Simulation summary

1. amorphous InGaZnO4, O atom (bonded to 1 In and 2 Ga; 2.40 Å from the defect) at interstitial H (charge -1; as a hydroxyl; nearest metals Ga at 2.5 Å, Ga at 2.5 Å, Ga at 2.8 Å, Ga at 2.9 Å and In at 3.0 Å): r2SCAN meta-GGA (remark: such values missed their lab check; a learned potential made the glass; metals trap two of the electrons, and in HSE06 such forms are almost never as stable as charge +1; includes a lasting rearrangement of the glass) C_Q (e²qQ/h) of ¹⁷O 6.07 MHz, asymmetry parameter η of the electric field gradient tensor 0.53